With r2SCAN+rVV10, we obtain for Gd(OH)2I in P21/m a Weiss temperature of -2.3 K.